HSE06 hybrid DFT gives the (100) surface of Ba2Ga2SiO7 (P21) (ending in half a plane of Ba over O, from the bulk band edges) an electron affinity of -1.48 eV.

r2SCAN+U gives a (100)-oriented surface of Ba2Ti6O13 (No. 12) (top layer Ba, then O, from the bulk band edges) an electron affinity of 2.19 eV.

HSE06 hybrid DFT predicts that a (110)-oriented surface of Sr2CuGe2O7 (No. 113) (top layer Sr, then 2 O, from the bulk band edges) has an electron affinity of 2.30 eV.

HSE06 hybrid DFT predicts that the (001) surface of Y2Si2O7 (P21/m) (ending in half a plane of Y over O and 2 O, from the bulk band edges) has an electron affinity of -0.31 eV.

r2SCAN meta-GGA gives a (100)-oriented surface of Cs3U2O6(PO4) (No. 15) (top layer O, then Cs, from the bulk band edges) an electron affinity of 2.82 eV.

r2SCAN meta-GGA gives a (11-20)-oriented surface of Sr6ScGa(BO3)6 (No. 148) (top layer SrO, then Sr, from the bulk band edges) an electron affinity of -1.04 eV.

r2SCAN meta-GGA gives a (101)-oriented surface of Ba2Cu2CoO2S2 (No. 139) (top layer CoO, then S, from the bulk band edges) an electron affinity of 3.47 eV.

r2SCAN meta-GGA predicts that a (001)-oriented surface of ordered Ba0.75Sr0.25MoO4 (No. 1) (top layer Ba, then O, from the bulk band edges) has an electron affinity of 1.40 eV.

HSE06 hybrid DFT gives a (20-1)-oriented surface of alpha-Bi2Ti4O11 (top layer O (out of BiTiO2), then BiTiO (out of BiTiO2) and O, from the bulk band edges) an electron affinity of 3.27 eV.

HSE06 hybrid DFT gives a (110)-oriented surface of ordered CdTe0.25Se0.25S0.5 (No. 121) (top layer Cd, then 2 S, from the bulk band edges) an electron affinity of 4.47 eV.

HSE06 hybrid DFT gives the (110) surface of AgHg2AlTe4 (I-42m) (ending in Te over 2 Hg, from the bulk band edges) an electron affinity of 4.58 eV.

r2SCAN meta-GGA gives the (100) surface of Ag2HgSiSe2S2 (C2) (ending in half a plane of Ag over Se, from the bulk band edges) an electron affinity of 4.46 eV.